First-principles data

one-shot HSE06 on r2SCAN+rVV10 orbitals and geometries run on freestanding (101)-oriented Hf0.5Zr0.5O2 thin film 8 cation layers thick, cut from the ferroelectric orthorhombic Pca2_1 phase, polar axis c, Hf and Zr in alternate planes, with 1 HF taken up on each face per 37 Å² cell (remark: this method missed its lab check; it may have no barrier to the lower form; sensitive to the arrangement of H; only metastable; the k-mesh can miss a band edge) finished: ionisation energy (from the bulk band edge, polarization's positive face) = 7.44 eV, ionisation energy (from the bulk band edge, polarization's negative face) = 9.65 eV